Calculated properties

Cd2Mg2TeSe3 (C2) by r2SCAN and r2SCAN+rVV10 -> highest polar longitudinal frequency 313 cm-1
La2LiHO3 (Immm) by r²SCAN -> highest polar longitudinal frequency 1365 cm-1